DFT results

formula	space group	system	functional	remark	result
TaB₄	P6₃/mmc	-	HISS+SOC	-	calculated band gap 0.00 eV
SrAg₂S₂	P3̄m1	-	DFT (r2SCAN)	doubtful	mean electronic relative permittivity 6.240; long-wavelength refractive index (mean over directions) 2.498
ZrVRu₂	Fm3̄m	-	SCAN	-	density of states within about 0.2 eV of the Fermi level 1.002 states/eV per atom; mean Fermi velocity 2.608 10⁵ m/s
RuSbAs	Pmn21	on the lattice of NiSbAs	DFT-PBEsol	-	density of states within about 0.2 eV of the Fermi level 0.691 states/eV per atom
Ba₂SrIn₄O₉	R32	-	SevenNet-l3i5 (machine-learned potential)	-	bulk modulus 105 GPa
TaRuNiCu	Pmmm	-1.6% biaxial strain in the (001) plane	DFT (r2SCAN)	without LO-TO splitting	highest zone-center phonon 263 cm-1
V₂IrCu	P4/mmm	-	DFT (r2SCAN)	-	volume 13.2 Å³/atom
Hf2SiO	P63/mmc	-	hybrid DFT (HSE06)	-	density of states within about 0.2 eV of the Fermi level 0.251 states/eV per atom; shear modulus (Hill average) 93.26 GPa; Young's modulus (Hill average) 237.8 GPa; elastic constant C11 283.6 GPa; elastic constant C12 105.2 GPa; elastic constant C13 130.1 GPa
CdHgZn₅S₇	R3m	-	r²SCAN+D4	-	formation energy -0.88 eV/atom
CdPSeTe2	C2/m	-	r²SCAN+D4	-	electron effective mass 0.38 m_e
ZrPt₂Cu	I4/mmm	-	TM	-	density of states within about 0.2 eV of the Fermi level 0.396 states/eV per atom; mean Fermi velocity 5.499 10⁵ m/s
Ba₂Al₄Si₃Ge	P4̄m2	-	DFT (r2SCAN)	-	volume 22.2 Å³/atom
BiAuOSe	Cmme	-	rMS-RPBEl	doubtful: it includes the strain energy of another functional's geometry	formation energy -0.46 eV/atom
Ca6ZrSe8	Fm-3m	-2.4% biaxial strain in the (111) plane	DFT-PBEsol	-	static dielectric constant 13.5
Zn2GeSiN4	I-4	-	PET-OMat-S (machine-learned potential)	without LO-TO splitting	highest zone-center phonon 802 cm-1
W₂IrRu	Cmmm	-	DFT-PBEsol	-	formation energy -0.13 eV/atom
BaPdZnIn	R3m	-	DFT (r2SCAN)	without LO-TO splitting	highest zone-center phonon 178 cm-1
InGa₂	R3̄m	-	DFT (r2SCAN)	-	formation energy 0.09 eV/atom
Nb₂ZrTiN₄	P3m1	on the lattice of Hf2ZrTiN4	DFT-PBEsol	-	density of states within about 0.2 eV of the Fermi level 0.349 states/eV per atom
Cu2CrS4	I-42m	-	DFT (LDA)	-	shear modulus (Hill average) 25.19 GPa; Young's modulus (Hill average) 63.45 GPa; elastic constant C11 137.2 GPa; elastic constant C12 24.01 GPa; elastic constant C13 22.00 GPa
SrMnF6	R-3m	-	DFT (r2SCAN)	-	volume 12.4 Å³/atom
CoPb₂	I4/mcm	on the lattice of CoSn2	hybrid DFT (HSE06)	-	density of states within about 0.2 eV of the Fermi level 0.353 states/eV per atom
AgMgZn4	P-6	-	RPA@r²SCAN	doubtful: the cell and its end members may not have kept one structure	energy of mixing from AgZn5 and AgMg5 in the P-62m structure -17.36 meV/atom
Pt₅SiAs	P4/mmm	-	DFT (r2SCAN)	-	lowest optical phonon at the zone centre (negative if imaginary) -63.78 cm⁻¹